{"formula": "AlGaPAs", "sg": "Pmc2_1, No. 26", "xc": "GFN1-xTB (tight binding)", "E_mix (ref. Al2PAs and Ga2PAs, both Pmc21) [meV/atom]": -36.62}